We ran transition-state theory on RPBE//r²SCAN+rVV10 on the reaction O-SiHCl2* + H2O → O-SiCl2(OH)* + H2 (co-reactant's ligand exchange; following O-H* + SiHCl3 → O-SiHCl2* + HCl; the grafted Si is bonded to one O of the surface) on α-cristobalite SiO2(101) with 4.9 single silanols per nm² (1.63 nm² cell) (remark: r2SCAN+rVV10 missed its lab check on barriers) and found that its common logarithm of the rate coefficient in s⁻¹ for reaction from the adsorbed state at T = 300 °C is -2.3 and its common logarithm of the rate coefficient in s⁻¹ for reaction from the adsorbed state at T = 400 °C is -0.4. When the reaction N-H* + FeCp2 → N-Fe(C5H5)* + CpH (first ligand exchange) on β-Si3N4(0001) with 6.0 NH2 and 6.0 NH per nm² (1.50 nm² cell) is calculated with transition-state theory on r²SCAN+rVV10 (remark: this method missed its lab check on barriers; a spin crossing wasn't calculated; its electronic state is in doubt), the log10 of the rate coefficient in s⁻¹ for crossing the barrier out of the adsorbed state at 100 °C is -22.8, the log10 of the rate coefficient in s⁻¹ for crossing the barrier out of the adsorbed state at 200 °C is -15.1, the log10 of the rate coefficient in s⁻¹ for crossing the barrier out of the adsorbed state at 300 °C is -10.1 and the log10 of the rate coefficient in s⁻¹ for crossing the barrier out of the adsorbed state at 400 °C is -6.6. When the reaction Ge-H* + Zr(NMe2)4 → Ge-Zr(NMe2)3* + HNMe2 (ligand exchange on a hydrogen-ended surface) on 2×1-reconstructed Ge(100) with each dimer atom terminated by one H (surface supercell of 1.28 nm²) is calculated with transition-state theory on rev-vdW-DF2//r²SCAN+rVV10 (remark: not checked against measurements), the log10 of the rate coefficient in s⁻¹ for crossing the barrier out of the adsorbed state at 100 °C is 10.6, the log10 of the rate coefficient in s⁻¹ for crossing the barrier out of the adsorbed state at 200 °C is 11.1, the log10 of the rate coefficient in s⁻¹ for crossing the barrier out of the adsorbed state at 300 °C is 11.4 and the log10 of the rate coefficient in s⁻¹ for crossing the barrier out of the adsorbed state at 400 °C is 11.5.